Task: estimate the HSE06 result for a neutral N interstitial (N(i)) in AlIn2Mg9 [P4/mmm, no. 123] (48-atom cell).
Answer: density of states within about 0.4 eV of the Fermi energy 0.355 states/eV per atom

Task: estimate the HSE06 result for HfTi5In6 [Immm].
Answer: density of states within about 0.4 eV of the Fermi energy 0.517 states/eV per atom

Q: What does r2SCAN+SOC give for CaPd6Y [P4/mmm, no. 123]?
A: The density of states within about 0.4 eV of the Fermi energy is 0.660 states/eV per atom.

Task: estimate the r2SCAN+SOC result for a neutral La monovacancy (V(La)) (next to 6 Pt and 12 Zn) in La2Pt5Zn5 [Pmmm, no. 47] (24-atom cell).
Answer: density of states within about 0.4 eV of the Fermi energy 0.407 states/eV per atom

Task: estimate the HSE06 result for Zr4Ti2NbBi [Amm2].
Answer: density of states within about 0.4 eV of the Fermi energy 0.714 states/eV per atom, shear modulus (VRH average) 34.71 GPa, aggregate Young's modulus Y (VRH) 94.07 GPa, max. Γ phonon freq. (computed cell) 246.7 1/cm, Poisson's ratio (Hill) 0.355 and aggregate compressional wave velocity VP 4.540 km/s

Q: What does HSEsol give for P-site Cl (Cl(P)) in rock-salt indium monophosphide [Fm-3m, no. 225] (1 in 16)?
A: The density of states within about 0.4 eV of the Fermi energy is 0.297 states/eV per atom.

Q: What does HISS give for In-site W (W(In)) in rock-salt indium monoarsenide (1 in 16)?
A: The density of states within about 0.4 eV of the Fermi energy is 0.328 states/eV per atom.

Q: What does r2SCAN give for Pt-site Ni (Ni(Pt)) (5-fold site) in Ga4Pt3Sr [P4/mmm, no. 123] (16.7% Ni)?
A: The density of states within about 0.4 eV of the Fermi energy is 0.440 states/eV per atom.